Simulation summary

Compound & Case & Theory & EA [eV] \\
\hline
trigonal K₂GeF₆ & (101̄0)-oriented surface, 19.5-Å-thick slab & HSE06@PBE & 0.88 \\